At the HSE06 hybrid DFT level, Ga12Sn3Sb6Te2S [Fmm2] shows an energy of mixing from Ga4SnSb2Te and Ga4SnSb2S in the Fmm2 structure of 4.405 meV/atom.